BaMg2Sn [Cmcm] | r²SCAN | formation energy: -0.44 eV/atom
Ba2LaF7 [Immm], (031) slab | r²SCAN | surface energy: 0.43 J/m2